We ran PBE+D3(BJ) on a sheet of TiSnS4 [C2/m] (3 layers) and found that its mean nearest-neighbor separation is 2.465 angstrom, its vertical height h between the lowest and highest atoms is 14.26 angstrom and its average spacing between neighboring layers is 5.661 angstrom.
We ran PBE on a (11-20)-oriented surface of Al<sub>2</sub>PSb [R3m] (film 10.3 angstroms in thickness) (remark: doubtful: it includes the strain energy of another functional's geometry) and found that its γ<sub>surf</sub> is 0.58 J/m².
We ran r2SCAN on Li substituting for Zn (site 1 of 2) in Ag3Zn3Ga2 [Amm2] (1 in 12) and found that its density of states within about 0.4 eV of the Fermi energy is 0.238 states/eV per atom.
We ran LDA on the neutral carbon self-interstitial in WC [R3m] (28-atom simulation cell, C-rich chemical potentials) (remark: doubtful: it includes the strain energy of another functional's geometry) and found that its E<sub>f</sub> is 4.04 eV.
We ran r2SCAN on the (110) surface of NbRu2Al [Fm-3m] (4.4 Å film) and found that its WF is 4.64 eV.
When a bismuth-for-tellurium substitution in PtMoSe<sub>3</sub>Te [P3m1] (substituted fraction x = 1/4) is calculated with LDA (remark: doubtful: it includes the strain energy of another functional's geometry), the substitution energy is 0.97 eV.
When a neutral gallium vacancy (site 3 of 3) in ScGa<sub>3</sub>O<sub>6</sub> [R3] (40-atom host supercell, chemical potentials taken from the elemental phases) is calculated with PBEsol (remark: doubtful: it includes the strain energy of another functional's geometry), the E<sub>f</sub> is 9.50 eV.
We ran PBE on L12 MnPt3 [Pm-3m] and found that its lattice parameter a is 3.926 angstrom. Measurements on it find a = 3.9 Å (cP4).